DFT-r2SCAN gives 4H-SiC (P63mc) with Ge on 2.08% of the C sites (1.0×10²¹ cm⁻³) (periodic array of neutral dopants, site beside 4 Si (quasi-cubic), at the undoped r2SCAN lattice, a competing form, moved to the site beside 4 Si (hexagonal), site symmetry 3m) (remark: not checked against measurements) an energy relative to the preferred configuration with 3m site symmetry of 0.00 eV, a mean Ge nearest-neighbour bond length of 2.163 Å, a shortest bond length around Ge of 2.159 Å, a longest first-neighbour distance around the germanium atom of 2.176 Å and a displacement Δr of Ge relative to the host lattice site of 0.00 Å.
DFT-r2SCAN gives tin-doped 4H-SiC (P6_3mc) containing 1.3×10²¹ cm⁻³ of substitutional Sn_Si (2.78% of that sublattice) (periodic array of neutral dopants, site beside 4 C (hexagonal), at the undoped r2SCAN lattice, a competing form, moved to the site beside 4 C (quasi-cubic), site symmetry 3m) (remark: not checked against measurements) an energy relative to the preferred configuration with 3m site symmetry of 0.04 eV, a mean Sn nearest-neighbour bond length of 2.078 Å, a shortest bond length around Sn of 2.076 Å, a longest first-neighbour distance around the tin atom of 2.085 Å and a displacement Δr of Sn relative to the host lattice site of 0.01 Å.